perovskite strontium cerate | DFT-r2SCAN | pressure coefficient of the band gap dE_g/dP: 14.9 meV/GPa | calculated ∂Eg/∂(ln V): -1.83 eV | calculated direct-gap volume deformation potential aV: -1.83 eV | bulk modulus: 123 GPa; vs observed: bulk modulus = 110 GPa (GdFeO3-type perovskite, isothermal, from high-pressure compression)
VTa14 (P42/mnm) | DFT-r2SCAN | atomic volume: 18.1 Å³/atom
SrLa2AlN (P4/mmm) | r2SCAN+rVV10 | small-sphere absorption in water over the 400–700 nm range: 22 μm²/μm³ | small-sphere absorption in water over the 700–1350 nm range: 5.7 μm²/μm³
Au4Mg2YLa (R-3m) | DFT-r2SCAN | modulus of elasticity in shear: 24.2 GPa | modulus of elasticity: 65.9 GPa | ν: 0.36 | crystal density: 10 g/cm^3 | bulk modulus: 76.8 GPa | elastic anisotropy (universal index): 0.41
Cu3Pd4Te (Fmmm) | DFT-r2SCAN | number of 4d electrons per palladium atom in filled states: 9.4 | normalized first moment of the occupied Pd 4d projected density of states about EF: -3.11 eV | number of 3d electrons per copper atom in filled states: 9.8 | normalized first moment of the occupied Cu 3d projected density of states about EF: -2.35 eV | number of 5s electrons per tellurium atom in filled states: 1.7 | normalized first moment of the occupied Te 5s projected density of states about EF: -12.86 eV
TlBSe3 (Cc) | DFT-r2SCAN | energy offset between the first and second valence bands: 0.52 eV
Ga3InRh (P1) | DFT-r2SCAN | Drude plasma frequency: 3.93 eV | rms band velocity at the Fermi level: 6.26 ×10⁵ m/s | product of electrical resistivity ρ and carrier mean free path λ: 20.9 ×10⁻¹⁶ Ω m² | minimum plasma frequency: 2.72 eV | maximum Drude plasma frequency: 4.93 eV | electrical resistivity times electron mean free path (ρ·λ) for transport along the best axis: 14.5 ×10⁻¹⁶ Ω m²
C31H16BF13N2 (P1) | r2SCAN+rVV10 | energy offset between the first and second valence bands: 0.87 eV
AlTlFr2H6 (Fm-3m) | DFT-r2SCAN | E_hull: 70 meV atom⁻¹ | crystal density: 6.33 g/cm^3 | ΔHf (incl. SOC): -0.153 eV atom⁻¹
Ga2RhNi5 (Pbam) | DFT-r2SCAN | ρλ along the worst axis: 14.5 ×10⁻¹⁶ Ω m² | degree of spin polarization of the current: 18 %
Cu3Fe (P4/mmm) | DFT-r2SCAN | number of 3d electrons per iron atom in filled states: 6.7 | normalized first moment of the occupied Fe 3d projected density of states about EF: -2.87 eV | number of 3d electrons per copper atom in filled states: 9.8 | normalized first moment of the occupied Cu 3d projected density of states about EF: -3.11 eV
Ti6MnSb2 (P-62m) | DFT-r2SCAN | density of states at the Fermi level with spin-orbit coupling: 0.70 per eV per atom
HgAgLiI4 (I-4) | r2SCAN+rVV10 | stiffness coefficient c16: -0.4 GPa
In3AgPt4Ba2 (P-4m2) | DFT-r2SCAN | average QTAIM charge of Ba: 1.35 e | average QTAIM charge of Pt: -1.08 e | average QTAIM charge of Ag: -0.06 e | average QTAIM charge of In: 0.56 e
C22H18Cl4O4 (C2/m) | r2SCAN+rVV10 | avg. Bader vol. (C): 8.7 Å^3 | avg. Bader vol. (H): 6.1 Å^3 | avg. Bader vol. (O): 15.4 Å^3 | avg. Bader vol. (Cl): 28.8 Å^3
SnPdY2 (Amm2) | DFT-r2SCAN | Drude plasma frequency: 2.86 eV | rms band velocity at the Fermi level: 4.10 ×10⁵ m/s | product of electrical resistivity ρ and carrier mean free path λ: 26.1 ×10⁻¹⁶ Ω m² | minimum plasma frequency: 1.47 eV | maximum Drude plasma frequency: 4.10 eV | electrical resistivity times electron mean free path (ρ·λ) for transport along the best axis: 13.6 ×10⁻¹⁶ Ω m²